{"compound": "(11-20)-oriented TaInS2 surface", "space_group": "P-6m2", "system": "8.3 Å thick", "method": "PBE", "mean nearest-neighbour (NN) spacing [Å]": 2.550, "separation of the film's two opposite outermost atomic planes [Å]": 6.922, "shortest interatomic distance [Å]": 2.329}
{"compound": "(001)-oriented beta-Co surface", "system": "15.6 Å thick", "method": "PBEsol", "mean nearest-neighbour (NN) spacing [Å]": 2.425, "separation of the film's two opposite outermost atomic planes [Å]": 13.76, "shortest interatomic distance [Å]": 2.401}
{"compound": "(010)-oriented ordered Mg0.5Zn0.5O surface", "space_group": "Cm", "system": "8.3 Å thick", "method": "PBE", "mean nearest-neighbour (NN) spacing [Å]": 1.941, "separation of the film's two opposite outermost atomic planes [Å]": 6.615, "shortest interatomic distance [Å]": 1.877}
{"compound": "(010)-oriented Sr3As4 surface", "space_group": "Fdd2", "system": "13.3 Å thick", "method": "r2SCAN", "mean nearest-neighbour (NN) spacing [Å]": 2.770, "separation of the film's two opposite outermost atomic planes [Å]": 11.83, "shortest interatomic distance [Å]": 2.469}
{"compound": "(10-10)-oriented MoAl5 surface", "space_group": "P6_322", "system": "12.7 Å thick", "method": "PBEsol", "mean nearest-neighbour (NN) spacing [Å]": 2.681, "separation of the film's two opposite outermost atomic planes [Å]": 11.31, "shortest interatomic distance [Å]": 2.581}
{"compound": "B2NP", "space_group": "P3m1", "system": "(11-20) surface, 4.3 Å film", "method": "PBEsol", "mean nearest-neighbour (NN) spacing [Å]": 1.596, "separation of the film's two opposite outermost atomic planes [Å]": 3.519, "shortest interatomic distance [Å]": 1.435}
{"compound": "(110)-oriented TiCoCuAl surface", "space_group": "P4mm", "system": "4.0 Å thick", "method": "PBEsol", "mean nearest-neighbour (NN) spacing [Å]": 2.402, "separation of the film's two opposite outermost atomic planes [Å]": 2.333, "shortest interatomic distance [Å]": 2.309}
{"compound": "Mo4TeSeS6", "system": "2D slab", "method": "PBEsol", "mean nearest-neighbour (NN) spacing [Å]": 2.425, "z_max − z_min of the atomic positions [Å]": 3.667, "lattice parameter a [Å]": 6.377, "lattice parameter b [Å]": 11.05, "mean separation ⟨d⟩ between selenium and its 3 closest neighbors [Å]": 2.522, "mean separation ⟨d⟩ between tellurium and its 3 closest neighbors [Å]": 2.697}
{"compound": "(11-20)-oriented HfMoN2 surface", "space_group": "P-6m2", "system": "9.0 Å thick", "method": "PBEsol", "mean nearest-neighbour (NN) spacing [Å]": 2.040, "separation of the film's two opposite outermost atomic planes [Å]": 7.670, "shortest interatomic distance [Å]": 1.996}
{"compound": "(001)-oriented NaTl-type NaIn surface", "system": "3.7 Å thick", "method": "PBE", "mean nearest-neighbour (NN) spacing [Å]": 3.146, "separation of the film's two opposite outermost atomic planes [Å]": 2.629, "shortest interatomic distance [Å]": 2.979}
{"compound": "wurtzite InAs", "space_group": "P63mc", "system": "(10-10) surface, 7.4 Å film", "method": "PBEsol", "mean nearest-neighbour (NN) spacing [Å]": 2.593, "separation of the film's two opposite outermost atomic planes [Å]": 5.593, "shortest interatomic distance [Å]": 2.557}
{"compound": "(010)-oriented PdAuSn8 surface", "space_group": "C222", "system": "11.7 Å thick", "method": "PBE", "mean nearest-neighbour (NN) spacing [Å]": 2.818, "separation of the film's two opposite outermost atomic planes [Å]": 8.665, "shortest interatomic distance [Å]": 2.780}